LDA gives a neutral silicon monovacancy (V_Si) (site 1 of 2) in SnSi3O8 in Immm (36-atom cell) (remark: doubtful: the moment doesn't fit the electron count, so bands are partly filled on this k-mesh) a net spin magnetic moment per cell of 3.789 Bohr magnetons and a largest local magnetic moment (spin contribution) of 0.351 Bohr magnetons.